First-principles data

an unsupported (011) nanosheet comprising 12 cationic layers of orthorhombic Pca21-HfO2 (polar axis along c, 3 H2O adsorbed on each surface and 1 H⁺ transferred from the positive to the negative surface per 37 Å² cell) was studied in one-shot HSE06 on r2SCAN+rVV10 orbitals and geometries (remark: this method missed its lab check; some molecules are loosely bound and turn easily; sensitive to the arrangement of H; the k-mesh can miss a band edge), where its ionisation potential from the bulk valence band maximum at the positively polarised face equals 7.37 eV and its bulk-referenced ionization potential of the negatively polarized surface equals 7.29 eV.

an unsupported (001) nanosheet comprising 6 cationic layers of orthorhombic Pca21-Hf0.5Zr0.5O2 (polar axis c, Hf and Zr in alternate planes, 1×2 cell, with 2 × (OH⁻ added on the positive face and H⁺ added on the negative face), doped with 1 Ti for Hf per 53 Å² cell, dopants in the outermost cation layer at the polarization's positive face) was studied in r2SCAN+rVV10 (remark: not checked against measurements; sensitive to the arrangement of H; the k-mesh can miss a band edge), where its ionisation energy EI on the P+ side equals 6.79 eV, its ionisation potential at the negatively polarised face equals 5.93 eV, its electron affinity (positive polarization face) equals 3.18 eV, its EA (negative polar face) equals 2.32 eV and its calculated bandgap energy (counting any surface states) equals 3.6 eV.

Within r2SCAN+rVV10, an unsupported (011) nanosheet comprising 8 cationic layers of orthorhombic Pca21-Hf0.5Zr0.5O2 (polar c axis, alternating Hf/Zr planes, 3 × (O → NH) per 37 Å² surface cell on each side) (remark: the same calculation in HSE06 missed its lab check; it may have no barrier to the lower form; sensitive to the arrangement of H; only metastable; the k-mesh can miss a band edge) is found to have an ionisation potential from the bulk valence band maximum at the positively polarised face of 4.98 eV and a bulk-referenced ionization potential of the negatively polarized surface of 5.74 eV.

Within one-shot HSE06 on r2SCAN+rVV10 orbitals and geometries, a free-standing (110) slab of monoclinic (P21/c) ZrO2 with 5 cation layers (unpassivated) (remark: this method missed its lab check; the k-mesh can miss a band edge) is found to have an ionization energy from the bulk VBM at the surface with the higher vacuum level of 6.90 eV and an ionisation potential from the bulk valence band maximum at the lower-vacuum-level face of 6.87 eV.

a free-standing (101) film of 6 cation layers cut from tetragonal (P42/nmc) HfO2 (indexed on a 3.6 × 3.6 × 5.2 Å cell, bare, doped with 1 Si for Hf per 45 Å² cell, dopants in the outermost cation layer) was studied in r2SCAN+rVV10 (remark: not checked against measurements; the doped film is only metastable; the k-mesh can miss a band edge), where its IE (dopant-side face) equals 7.29 eV, its ionization energy (IE) on the side opposite the dopants equals 7.16 eV, its surface electron affinity on the side of the slab closer to the dopants equals 3.10 eV, its χ (surface far from the dopants) equals 2.97 eV and its calculated bandgap energy (counting any surface states) equals 4.2 eV.

a free-standing (100) film of 6 cation layers cut from rutile (P42/mnm) TiO2 (2×2 cell, with 8 H2O taken up on each face per 54 Å² cell) was studied in r2SCAN+rVV10 (remark: not checked against measurements; some molecules are loosely bound and turn easily; sensitive to the arrangement of H; the k-mesh can miss a band edge), where its energy from the valence band maximum to the vacuum level (average of both surfaces) equals 6.36 eV, its electron affinity averaged over both surfaces equals 3.98 eV and its calculated bandgap energy (counting any surface states) equals 2.4 eV.

a free-standing (11-20) film of 4 cation layers cut from α (corundum, R-3c) Al2O3 (indexed on a 4.8 × 4.8 × 13.0 Å cell, bare) was studied in r2SCAN+rVV10 (remark: the same calculation in HSE06 missed its lab check; the k-mesh can miss a band edge), where its mean bulk-based ionization potential (IP) of the top and bottom surfaces equals 8.89 eV.